Simulation summary

When orthorhombic AlCu$_{2}$GaO$_{4}$ (Pnnm) is calculated with DFT (PBEsol), the low-frequency dielectric constant is 9.9. When orthorhombic GeO$_{4}$Si (100) (Cmmm) (9.2 Å thin film) is calculated with PBEsol+D3(BJ), the conduction band minimum below the vacuum level is 5.62 eV. We ran r2SCAN meta-GGA on the neutral point defect Te$_{Se}$ in hexagonal NbSe$_{2}$TaTe$_{2}$ (P$\bar{6}$m2) (24-atom supercell, elemental reference states) (remark: doubtful: it includes the strain energy of another functional's geometry) and found that its formation enthalpy is 0.78 eV. We ran DFT (PBEsol) on rhombohedral AlGaO$_{3}$ (R3c) and found that its length of lattice vector a is 4.890 Å, its lattice parameter c is 13.20 Å, its crystal density is 5.273 g/cm³, its mean distance to the closest neighbouring atom is 1.885 Å and its average bond length from Ga to its 6 closest atoms is 2.005 Å. When a thin (100)-oriented layer of O$_{2}$Zr (thickness ≈ 7 Å) is calculated with r2SCAN meta-GGA, the ionization potential is 7.78 eV. When tetragonal As$_{2}$CuY (100) (P4/nmm) (7.7 Å thin film) is calculated with DFT (PBE) (remark: doubtful: it includes the strain energy of another functional's geometry), the surface energy σ is 1.16 J m-2. When the neutral point defect V$_{Ga}$ (site 2 of 2) in monoclinic Ga$_{2}$Se$_{3}$ (30 atoms per supercell) is calculated with DFT (PBEsol), the calculated widest band gap in the vicinity of the Fermi level is 0.966 eV and the calculated highest occupied to lowest unoccupied eigenvalue gap is 0.000 eV. Experiment gives undoped Ga2Se3 (β, Cc) a band gap of 1.98 eV (300 K, indirect, optical absorption). When the neutral point defect V$_{O}$ (3-fold site) in tetragonal GeO$_{8}$Zr$_{3}$ (I$\bar{4}$2m) (24 atoms per supercell) is calculated with PBE0@PBE, the calculated widest band gap in the vicinity of the Fermi level is 3.422 eV and the calculated highest occupied to lowest unoccupied eigenvalue gap is 2.302 eV. When rhombohedral Mg$_{2}$O$_{8}$Pt$_{3}$ (0001) (R$\bar{3}$m) (9.7 Å thin film) is calculated with DFT (PBE), the ionization potential is 7.25 eV. When orthorhombic AsPTa$_{2}$ (100) (Imm2) (5.0 Å thin film) is calculated with DFT (PBEsol), the WF is 4.74 eV. When a neutral O vacancy (site 4 of 4) in Mg5ZnO6 (Cmmm) (24-atom cell) is calculated with r2SCAN meta-GGA, the calculated widest band gap in the vicinity of the Fermi level is 1.989 eV and the calculated highest occupied to lowest unoccupied eigenvalue gap is 1.989 eV. We ran PET-OMAD-S (machine-learned potential) on tetragonal CN$_{2}$Ti$_{3}$ (I4/mmm) and found that its ΔE$_{f}$ is -1.66 eV/atom. When monoclinic NiPtZr$_{2}$ (P2$_{1}$/m) is calculated with MACE-MPA-0 (machine-learned potential), the bulk elastic modulus is 134 GPa. We ran DFT-LDA on monoclinic Hf$_{3}$N$_{6}$Ti$_{2}$Zr (Pm) and found that its density of states N(E) averaged over approximately E$_{F}$ ± 0.4 eV is 0.346 states/eV per atom. When a neutral Nb vacancy in TaNbO5 (Pmm2) (28-atom cell, from the pure elements) is calculated with DFT (PBE), the formation enthalpy is 12.68 eV. We ran DFT (PBE) on Cs2SnBr3I3 (Fmm2) and found that its length of lattice vector a is 11.60 Å, its length of lattice vector b is 11.72 Å and its lattice parameter c is 11.77 Å.